DFT results

According to DFT-r2SCAN, MnGa6 (P21/m) has a states at the Fermi level of 0.38 per eV per atom. According to DFT-r2SCAN, Ba3AuIn (Fmmm) has an energy of formation of -0.57 eV/atom. At the DFT-r2SCAN level, Y4SiTeS2 (P2/m) shows a unscreened plasma energy of free electrons of 3.71 eV, a least unscreened plasma energy over polarisations of 2.93 eV, a lowest plasmon of 16.86 eV, a sunlight absorbed by an opaque piece of 58 %, a daylight through a 10 nm film of 50 % and a width of hyperbolic range of 0.00 eV. At the r2SCAN+rVV10 level, C11H14N2O7S (P21) shows a distance to the next valence band of 0.00 eV. At the r2SCAN+rVV10 level, KYHgCl6 (P-31c) shows an energy of formation of -1.98 eV/atom. At the DFT-r2SCAN level, ScTaIr2Sb2 (Pmn21) shows an energy above hull of 0.0 meV/atom, a cohesive energy of 6.12 eV/atom, a density of 11.62 g/cm³ and a formation energy with spin-orbit coupling of -0.887 eV/atom. At the DFT-r2SCAN level, Ni2AuGa2 (P4/mbm) shows a field gradient Vzz (Ni) of -1.76 ×10²¹ V/m², a field gradient's asymmetry (Ni) of 0.78, a quadrupole coupling size (Ni) of 6.89 MHz, a highest NQR line (Ni) of 3.78 MHz, a field gradient Vzz (Ga) of -3.09 ×10²¹ V/m² and a field gradient's asymmetry (Ga) of 0.30. According to r2SCAN+U, LiBaTiF6 (C2/c) has a magnetisation of 0.086 T.